First-principles data

r2SCAN meta-GGA predicts that h-terbium indate has a largest phonon frequency in the Brillouin zone of 645 cm-1, a highest zone-center longitudinal optical phonon frequency of 645 cm-1, an arithmetic mean of the phonon frequencies of 314 cm-1, a first-moment Debye temperature of 601 K, a maximum phonon gap of 22 cm-1 and a vibrational zero-point energy of 58.3 meV per atom.

r2SCAN meta-GGA predicts that P₂SrZn₂ in P3̄m1, trigonal has a largest phonon frequency in the Brillouin zone of 323 cm-1, a highest zone-center longitudinal optical phonon frequency of 321 cm-1, an arithmetic mean of the phonon frequencies of 183 cm-1, a first-moment Debye temperature of 351 K, a maximum phonon gap of 35 cm-1 and a vibrational zero-point energy of 34.0 meV per atom.

r2SCAN meta-GGA gives MoSBr in F-43m a largest phonon frequency in the Brillouin zone of 473 cm-1, a highest zone-center longitudinal optical phonon frequency of 467 cm-1, an arithmetic mean of the phonon frequencies of 231 cm-1, a first-moment Debye temperature of 444 K, a maximum phonon gap of 56 cm-1 and a vibrational zero-point energy of 43.0 meV per atom.

r2SCAN meta-GGA predicts that Fe2P-type palladium silicide has a largest phonon frequency in the Brillouin zone of 410 cm-1, an arithmetic mean of the phonon frequencies of 183 cm-1, a first-moment Debye temperature of 352 K, a maximum phonon gap of 59 cm-1, a vibrational zero-point energy of 34.1 meV per atom and a mass-specific isochoric heat capacity at 298 K of 0.287 kJ/(kg K). When Pd2Si (P-62m) is measured, the Debye temperature is 337 K (calorimetric, low-temperature specific heat).

r2SCAN meta-GGA predicts that CLaO in C2/m, monoclinic has a largest phonon frequency in the Brillouin zone of 1923 cm-1, an arithmetic mean of the phonon frequencies of 338 cm-1, a first-moment Debye temperature of 649 K, a maximum phonon gap of 1395 cm-1, a vibrational zero-point energy of 62.9 meV per atom and a mass-specific isochoric heat capacity at 298 K of 0.371 kJ/(kg K).

r2SCAN+rVV10 gives Sr5P8 in C2/m a largest phonon frequency in the Brillouin zone of 474 cm-1, a highest zone-center longitudinal optical phonon frequency of 474 cm-1, an arithmetic mean of the phonon frequencies of 207 cm-1, a first-moment Debye temperature of 397 K, a maximum phonon gap of 40 cm-1 and a vibrational zero-point energy of 38.5 meV per atom.

r2SCAN meta-GGA gives ThNCl (thorium nitride chloride) in P4/nmm, tetragonal a largest phonon frequency in the Brillouin zone of 674 cm-1, a highest zone-center longitudinal optical phonon frequency of 633 cm-1, an arithmetic mean of the phonon frequencies of 253 cm-1, a first-moment Debye temperature of 485 K, a maximum phonon gap of 118 cm-1 and a vibrational zero-point energy of 47.0 meV per atom.

r2SCAN meta-GGA predicts that B₂In₂MgO₆ in P1̄, triclinic has a largest phonon frequency in the Brillouin zone of 1415 cm-1, a highest zone-center longitudinal optical phonon frequency of 1415 cm-1, an arithmetic mean of the phonon frequencies of 476 cm-1, a first-moment Debye temperature of 914 K, a maximum phonon gap of 184 cm-1 and a vibrational zero-point energy of 88.6 meV per atom.

r2SCAN meta-GGA gives AsMg₂N₃ in Cmc2₁, orthorhombic a largest phonon frequency in the Brillouin zone of 915 cm-1, a highest zone-center longitudinal optical phonon frequency of 915 cm-1, an arithmetic mean of the phonon frequencies of 441 cm-1, a first-moment Debye temperature of 846 K, a maximum phonon gap of 47 cm-1 and a vibrational zero-point energy of 82.0 meV per atom.

r2SCAN+U predicts that GeNiO₆Te in P3̄1c, trigonal has a largest phonon frequency in the Brillouin zone of 745 cm-1, an arithmetic mean of the phonon frequencies of 420 cm-1, a first-moment Debye temperature of 805 K, a maximum phonon gap of 23 cm-1, a vibrational zero-point energy of 78.1 meV per atom and a mass-specific isochoric heat capacity at 298 K of 0.445 kJ/(kg K).

r2SCAN meta-GGA gives Ba₂O₆TeZn in Fm3̄m, cubic a largest phonon frequency in the Brillouin zone of 707 cm-1, an arithmetic mean of the phonon frequencies of 298 cm-1, a first-moment Debye temperature of 571 K, a maximum phonon gap of 46 cm-1, a vibrational zero-point energy of 55.4 meV per atom and a mass-specific isochoric heat capacity at 298 K of 0.362 kJ/(kg K).

r2SCAN+rVV10 predicts that Cr2TiTe4 in C2/m (remark: may be too low, without LO-TO splitting) has a largest phonon frequency in the Brillouin zone of 243 cm-1.

r2SCAN meta-GGA predicts that baddeleyite-type titanium dioxide has a largest phonon frequency in the Brillouin zone of 847 cm-1, a highest zone-center longitudinal optical phonon frequency of 847 cm-1, an arithmetic mean of the phonon frequencies of 416 cm-1, a first-moment Debye temperature of 799 K, a maximum phonon gap of 0 cm-1 and a vibrational zero-point energy of 77.5 meV per atom. In experiments on TiO2 (rutile, P42/mnm), the Debye temperature is 781 K (from elastic constants, averaged acoustic velocities).

r2SCAN meta-GGA gives K₂MoO₈PSm in Ibca, orthorhombic a largest phonon frequency in the Brillouin zone of 1142 cm-1, an arithmetic mean of the phonon frequencies of 382 cm-1, a first-moment Debye temperature of 732 K, a maximum phonon gap of 143 cm-1, a vibrational zero-point energy of 71.0 meV per atom and a mass-specific isochoric heat capacity at 298 K of 0.496 kJ/(kg K).

r2SCAN+U predicts that CoLa₄LiO₈ in Cmmm, orthorhombic has a largest phonon frequency in the Brillouin zone of 731 cm-1, an arithmetic mean of the phonon frequencies of 294 cm-1, a first-moment Debye temperature of 563 K, a maximum phonon gap of 0 cm-1, a vibrational zero-point energy of 54.6 meV per atom and a mass-specific isochoric heat capacity at 298 K of 0.384 kJ/(kg K).

r2SCAN+rVV10 predicts that Se₅Te in C2, monoclinic has a largest phonon frequency in the Brillouin zone of 243 cm-1, an arithmetic mean of the phonon frequencies of 123 cm-1, a first-moment Debye temperature of 236 K, a maximum phonon gap of 25 cm-1, a vibrational zero-point energy of 22.9 meV per atom and a mass-specific isochoric heat capacity at 298 K of 0.276 kJ/(kg K).

r2SCAN meta-GGA predicts that La₂O₇ScTa in Imma, orthorhombic has a largest phonon frequency in the Brillouin zone of 842 cm-1, an arithmetic mean of the phonon frequencies of 318 cm-1, a first-moment Debye temperature of 610 K, a maximum phonon gap of 37 cm-1, a vibrational zero-point energy of 59.2 meV per atom and a mass-specific isochoric heat capacity at 298 K of 0.357 kJ/(kg K).

r2SCAN meta-GGA predicts that HoPtSn in P6̄2m, hexagonal has a largest phonon frequency in the Brillouin zone of 187 cm-1, an arithmetic mean of the phonon frequencies of 110 cm-1, a first-moment Debye temperature of 211 K, a maximum phonon gap of 0 cm-1, a vibrational zero-point energy of 20.5 meV per atom and a mass-specific isochoric heat capacity at 298 K of 0.152 kJ/(kg K).

r2SCAN meta-GGA predicts that Cu₆La₆O₁₇ in P312, trigonal (remark: may be too low, without LO-TO splitting) has a largest phonon frequency in the Brillouin zone of 675 cm-1.

r2SCAN meta-GGA gives InLaS₃ in Pnma, orthorhombic a largest phonon frequency in the Brillouin zone of 324 cm-1, a highest zone-center longitudinal optical phonon frequency of 324 cm-1, an arithmetic mean of the phonon frequencies of 176 cm-1, a first-moment Debye temperature of 338 K, a maximum phonon gap of 0 cm-1 and a vibrational zero-point energy of 32.8 meV per atom.

r2SCAN meta-GGA gives Ba2Sb2O7 in Imma a largest phonon frequency in the Brillouin zone of 755 cm-1, a highest zone-center longitudinal optical phonon frequency of 753 cm-1, an arithmetic mean of the phonon frequencies of 324 cm-1, a first-moment Debye temperature of 622 K, a maximum phonon gap of 0 cm-1 and a vibrational zero-point energy of 60.3 meV per atom.

r2SCAN meta-GGA gives Al₁₂CoFe in Amm2, orthorhombic a largest phonon frequency in the Brillouin zone of 463 cm-1, an arithmetic mean of the phonon frequencies of 252 cm-1, a first-moment Debye temperature of 483 K, a maximum phonon gap of 0 cm-1, a vibrational zero-point energy of 46.8 meV per atom and a mass-specific isochoric heat capacity at 298 K of 0.697 kJ/(kg K).

r2SCAN meta-GGA predicts that BaMgP₂O₇ (barium magnesium pyrophosphate) in P2₁/c, monoclinic has a largest phonon frequency in the Brillouin zone of 1226 cm-1, a highest zone-center longitudinal optical phonon frequency of 1226 cm-1, an arithmetic mean of the phonon frequencies of 481 cm-1, a first-moment Debye temperature of 922 K, a maximum phonon gap of 168 cm-1 and a vibrational zero-point energy of 89.4 meV per atom.

r2SCAN meta-GGA predicts that CrSe₄TiV in Cm, monoclinic has a largest phonon frequency in the Brillouin zone of 314 cm-1, a highest zone-center longitudinal optical phonon frequency of 310 cm-1, an arithmetic mean of the phonon frequencies of 178 cm-1, a first-moment Debye temperature of 341 K, a maximum phonon gap of 0 cm-1 and a vibrational zero-point energy of 33.1 meV per atom.

r2SCAN+rVV10 gives C₁₄H₁₆N₁₄Zn in C2/m, monoclinic a largest phonon frequency in the Brillouin zone of 3273 cm-1, an arithmetic mean of the phonon frequencies of 1088 cm-1, a first-moment Debye temperature of 2087 K, a maximum phonon gap of 891 cm-1, a vibrational zero-point energy of 202.4 meV per atom and a mass-specific isochoric heat capacity at 298 K of 0.962 kJ/(kg K).

r2SCAN+U gives Mg₃O₄V in P2/c, monoclinic a largest phonon frequency in the Brillouin zone of 683 cm-1, a highest zone-center longitudinal optical phonon frequency of 682 cm-1, an arithmetic mean of the phonon frequencies of 387 cm-1, a first-moment Debye temperature of 742 K, a maximum phonon gap of 0 cm-1 and a vibrational zero-point energy of 72.0 meV per atom.

r2SCAN+U+rVV10 gives CdI2-type VI2 in P-3m1 a largest phonon frequency in the Brillouin zone of 222 cm-1, an arithmetic mean of the phonon frequencies of 121 cm-1, a first-moment Debye temperature of 232 K, a maximum phonon gap of 67 cm-1, a vibrational zero-point energy of 22.5 meV per atom and a mass-specific isochoric heat capacity at 298 K of 0.237 kJ/(kg K).

r2SCAN+rVV10 predicts that HgI₂O₂Pb₂ in C2/m, monoclinic has a largest phonon frequency in the Brillouin zone of 547 cm-1, a highest zone-center longitudinal optical phonon frequency of 540 cm-1, an arithmetic mean of the phonon frequencies of 153 cm-1, a first-moment Debye temperature of 294 K, a maximum phonon gap of 82 cm-1 and a vibrational zero-point energy of 28.5 meV per atom.

r2SCAN meta-GGA predicts that Cu₃K₃P₂ in R3̄m, rhombohedral has a largest phonon frequency in the Brillouin zone of 384 cm-1, a highest zone-center longitudinal optical phonon frequency of 384 cm-1, an arithmetic mean of the phonon frequencies of 154 cm-1, a first-moment Debye temperature of 296 K, a maximum phonon gap of 106 cm-1 and a vibrational zero-point energy of 28.7 meV per atom.

r2SCAN+rVV10 gives AsInS in P2₁/m, monoclinic (remark: may be too low, without LO-TO splitting) a largest phonon frequency in the Brillouin zone of 296 cm-1.

r2SCAN+rVV10 gives Nb₂Te₃ in C2/m, monoclinic a largest phonon frequency in the Brillouin zone of 247 cm-1, an arithmetic mean of the phonon frequencies of 141 cm-1, a first-moment Debye temperature of 271 K, a maximum phonon gap of 0 cm-1, a vibrational zero-point energy of 26.2 meV per atom and a mass-specific isochoric heat capacity at 298 K of 0.210 kJ/(kg K).

r2SCAN meta-GGA gives rhombohedral tricalcium silicate a largest phonon frequency in the Brillouin zone of 996 cm-1, a highest zone-center longitudinal optical phonon frequency of 996 cm-1, an arithmetic mean of the phonon frequencies of 383 cm-1, a first-moment Debye temperature of 734 K, a maximum phonon gap of 253 cm-1 and a vibrational zero-point energy of 71.2 meV per atom.